First-principles data

We ran r2SCAN+rVV10 on As substituting for Ga in Ga2S2Te (I41md) (1 in 12) (remark: doubtful: it includes the strain energy of another functional's geometry) and found that its ΔE_sub is 2.87 eV.
We ran DFT (LDA) on BaSrTaNbO6 (F-43m) (remark: doubtful: the cell and its end members may not have kept one structure) and found that its ΔE_mix vs. Fm-3m Ba2TaNbO6 and Fm-3m Sr2TaNbO6 is 2.918 meV atom⁻¹.